- free-standing rutile (P42/mnm) TiO2(110) slab with 2 cation layers, no adsorbates: one-shot HSE06 on r2SCAN+rVV10 orbitals and geometries (remark: not checked against measurements; these methods wrongly put other TiO2 phases below rutile) total energy minus that of the bulk rutile (P42/mnm) phase 220.1 meV per cation